Compound & Symmetry & System & Method & Remark & Result \\
\hline
LiAc2FeO6 & Fm-3m & - & HSE06 & not the ground state & calculated maximum bandgap in the neighbourhood of the Fermi energy 2.389 eV; calculated electronic gap between occupied and empty levels 2.389 eV; maximum local spin moment 2.751 μ_B \\
Ta4Co5 & I4/mmm & (100) surface, 12.0 Å film & EAM (force field) & - & γ_surf 2.27 J m-2 \\
AsSe₂ & - & neutral missing Se atom (VSe) (next to 1 As) in a sheet, selenium-rich, 30 atoms/cell & MACE-MPA-0 (machine-learned potential) & - & E_f 1.06 eV \\
In₃GaAs₄ & Amm2, No. 38 & substitutional Cd impurity at the In site (CdIn) (site 2 of 4), 1/12 substitution & r²SCAN & - & unit cell dimension a 4.204 Å; lattice parameter b 16.96 Å; lattice parameter c 12.08 Å; doped-site bond distance d_avg, averaged over the 4 nearest neighbours 2.625 Å; per-atom volume change ΔV/V0 -0.194 % \\
K2HN3C3O3 & Cmcm & As substituting for C (site 2 of 2), 1 in 6 & PBEsol & - & total spin magnetic moment of the cell 1 μ_B; maximum local spin moment 0.184 μ_B \\
phi-AgIn₂ & - & substitutional Y impurity at the In site (YIn), 1/16 substitution & MS1 & doubtful: it includes the strain energy of another functional's geometry & substitution energy E_sub -1.41 eV \\
Ba₃ZnN₂O(110) surface & P4/mmm, No. 123 & d_slab = 11.5 Å & r2SCAN+SOC & - & calculated band-gap energy 0.69 eV \\
Ru₂Ir₃Co₂(100) surface & C2/m, No. 12 & d_slab = 4.3 Å & PET-OMat-S (machine-learned potential) & - & γ_surf 2.41 J m-2 \\
Ge₂Si₂C & Imm2, No. 44 & substitutional Al impurity at the Si site (AlSi) (site 1 of 4), 1/20 substitution & HSEsol & - & density of states within about 0.4 eV of the Fermi energy 0.076 states/eV per atom \\
RuNbO₄(110) surface & I4₁md, No. 109 & d_slab = 7.2 Å & HISS & - & total magnetic moment per atom 0.17 μ_B/atom \\
NaPb₄B₃N₆ & Im3̄m, No. 229 & - & WC & - & density of states within about 0.4 eV of the Fermi energy 0.125 states/eV per atom \\
Sr₃Si₅ & P31m, No. 157 & neutral He at an interstitial site (Heᵢ), supercell of 24 atoms & r²SCAN & - & density of states within about 0.4 eV of the Fermi energy 0.267 states/eV per atom \\
TiCo₅Al₄(101) surface & P4/mmm, No. 123 & d_slab = 8.4 Å & PBEsol & - & γ_surf 2.97 J m-2 \\
Fe₈Co₇Ni & I4/mmm, No. 139 & neutral missing Co atom (VCo) (site 4 of 4), supercell of 32 atoms & HISS & - & density of states within about 0.4 eV of the Fermi energy 0.171 states/eV per atom; spin polarization near the Fermi level 22.64 %; total spin magnetic moment of the cell 78.49 μ_B; maximum local spin moment 3.504 μ_B \\
TiVCSi & Pmm2 & neutral C interstitial, 32-atom cell & LDA & doubtful: the average over energy may be far from the value at the Fermi level itself, and can even change the other way & density of states within about 0.4 eV of the Fermi energy 0.603 states/eV per atom \\
Fe4Co6Ni5Pd & P1 & - & PBEsol & - & formation energy 0.04 eV per atom \\
Ni4ZnAl & C2/m & - & HISS & - & calculated band-gap energy 0.00 eV \\
PbSnSTe(010) surface & P2₁/m, No. 11 & d_slab = 6.5 Å & LAK & doubtful: it includes the strain energy of another functional's geometry & γ_surf 0.29 J m-2 \\
Fe₃Sn(111) surface & Pm3̄m, No. 221 & d_slab = 4.3 Å & PBEsol & - & maximum local spin moment 2.493 μ_B \\
Bi₂Sb₄S₄Te₅ & Cm, No. 8 & nanosheet, 2-layer slab & PBEsol+D3 & - & conduction-band effective mass 0.12 m_0 \\
RbNaPb2Sb2 & Cm & - & PET-MAD-S 1.6 (machine-learned potential) & - & atomic volume 36.6 A^3/atom \\
6R-TaSe₂ & - & substitutional Ge impurity at the Ta site (GeTa) (site 2 of 2), 1/8 substitution & rVV10+SOC & - & density of states within about 0.4 eV of the Fermi energy 0.502 states/eV per atom \\
CdHgSe₂(010) surface & Cm, No. 8 & d_slab = 10.8 Å & rev-vdW-DF2 & - & electron affinity χ 4.72 eV \\
TiMn₃Ir₂Al₂ & P4̄m2, No. 115 & substitutional W impurity at the Ti site (WTi), 1/4 substitution & PBEsol & doubtful & unit cell dimension a 4.171 Å; lattice parameter c 5.899 Å; doped-site bond distance d_avg, averaged over the 8 nearest neighbours 2.566 Å; per-atom volume change ΔV/V0 -0.009 % \\